Computed values

We ran ωB97M-V/SMD//B3LYP-D4 with no outer waters on the aqueous half-reaction [TeO<sub>2</sub>F<sub>2</sub>(OH)<sub>2</sub>]²⁻ + 2 H⁺ + 2 e⁻ → [TeO<sub>2</sub>F<sub>2</sub>]²⁻ + 2 H<sub>2</sub>O (remark: this method missed its lab check; the method's mean absolute error on like measurements is 0.49 V) and found that its standard redox potential (vs. SHE) is 1.07 V.

We ran ωB97X-D3(BJ) on an intermediate of the gas-phase reaction Hf(N(CH3)2)3Cp + cyclo[NHSiH2NHSiH2] → Hf(NHSiH2NHSiH2N(CH3)2)(N(CH3)2)2Cp (singlet, with both the old and the new bonds, off the path; second reactant: a molecular model of a silazane ring of two Si; surface modeled: silicon nitride) and found that its d(Si–N) for the bond formed by the reaction is 1.95 Å and its Si-N Mayer bond order (bond formed by the reaction) is 0.63.

When an O atom (neighbours In at 2.08 Å (which has 6 O), In at 2.10 Å (5 O), In at 2.14 Å (5 O); 2.88 Å from the defect) at an O vacancy (charge 0; the missing O was bonded to 3 In; nearest metals In at 1.6 Å, In at 2.0 Å, In at 2.3 Å, In at 3.6 Å and In at 3.6 Å) in a-InZnO (In:Zn = 2:1) (broadened by 1 eV, energy scale aligned to the experimental peak of ZnO) is calculated with LAK with a full core hole on r2SCAN geometries (remark: such values missed their lab check; a learned potential made the glass; it may ionize in a larger cell), the O K-edge XANES onset energy at σ = 0.25 Mb is 530.83 eV, the E<sub>centroid</sub> (O K-edge XAS, 528–548 eV) is 538.12 eV, the O K-edge XAS peak position (1st of 3 peaks) is 532.3 eV, the energy of the 2nd of 3 peaks in the O K-edge XANES is 536.1 eV and the photon energy at the 3rd of 3 O K-edge absorption maxima is 539.1 eV.

When the 14 non-hydroxyl O atoms (those within 4 Å of the defect) at two interstitial H from a split H2 (charge 0; as one H on metal and a hydroxyl; the metals nearest to either H are In at 1.8 Å, Ga at 2.6 Å, In at 2.7 Å, In at 2.7 Å and In at 2.8 Å) in a-InGaO (In:Ga = 2:1) is calculated with r2SCAN meta-GGA (remark: not checked against measurements; a learned potential made the glass), the average initial-state O 1s core-level binding energy shift relative to the same atoms in the defect-free structure is 0.05 eV.

When aqueous [TiO(C6H4NO2)(OH)3]²⁻ (distorted octahedral, singlet, ligand bound by 1 carboxyl O and 1 ring N; ligand, in any protonation state: picolinate) is calculated with B3LYP-D4/C-PCM with no outer waters, the length of the O–H bond to the most positive H atom is 0.967 Å, the zero-point vibrational energy is 350.0 kJ/mol and the Ti coordination number is 6.

We ran ωB97M-V/SMD//B3LYP-D4 on Si–O bond scission in Si(OH)<sub>3</sub>-OSi(OSiH<sub>3</sub>)<sub>3</sub>, a molecular model of SiO<sub>2</sub>, via acidic hydrolysis with H<sub>3</sub>O⁺ in water (associative attack at 1 molar etchant, with 3 more water molecules included explicitly) (remark: this method missed its lab check; probably too high, as the hydronium must stay beside the bond) and found that its reactant-complex free energy at 25 °C, referenced to the free reactants is 33.9 kJ/mol, its ΔG at 25 °C from the separated reactants to the first transition state (Si–O bond formation with hydrogen transfer) is 84.5 kJ/mol, its ΔG(INT) vs. separated reactants (adduct, 25 °C) is 83.1 kJ/mol, its relative Gibbs energy of TS2 (Si-O cleavage and H transfer, 25 °C, separated reactants = 0) is 86.2 kJ/mol and its Gibbs free energy of the product complex relative to the separated reactants at 25 °C is 58.4 kJ/mol.

We ran ωB97M-V/C-PCM//B3LYP-D4 on hydrolysis of the B-O bond of [BF<sub>3</sub>-OSiH<sub>3</sub>]⁻, a cluster model of borosilicate glass, in water (direct pathway with no adduct intermediate, in pure water, 3 extra water molecules treated explicitly) (remark: this method missed its lab check) and found that its reactant-complex free energy at 25 °C, referenced to the free reactants is 17.1 kJ/mol, its Gibbs energy of the transition state relative to the separated reactants (B-O forms and B-O breaks, 25 °C) is 163.2 kJ/mol and its Gibbs free energy of the product complex relative to the separated reactants at 25 °C is 25.0 kJ/mol.

We ran r2SCAN+rVV10//rev-vdW-DF2 on the reaction SiH4* → SiH3* + H* on Ni/Si-terminated NiSi(111) precovered with 1.9 dmap per nm² (1.54 nm² cell, dmap: 1-dimethylamino-2-propoxide) (remark: the same calculation in rev-vdW-DF2 missed its lab check on clean surfaces' barriers; the layer has a lower arrangement that the search missed; it binds differently on the clean surface; the clean surface's cell may differ in width; the clean surface's value is doubtful) and found that its ΔE<sub>TS</sub> relative to the clean surface (gas-phase reference for both) is 0.06 eV.